Computed values

According to rev-vdW-DF2, ordered NbWSe2.5Te1.5 in No. 156 (+1% biaxial strain in the (0001) plane) has an atomic volume of 23.4 Å³/atom.

According to PBE, Pb2SnTiO6 in P4/mmm has an atomic volume of 13.4 Å³/atom.

At the LDA level, ordered In0.5Ga0.5As0.5Sb0.5 in No. 25 (+1.5% biaxial strain in the (010) plane) shows an atomic volume of 28.3 Å³/atom.

At the r²SCAN level, TiAl (titanium monoaluminide) in No. 63 shows an atomic volume of 16.3 Å³/atom.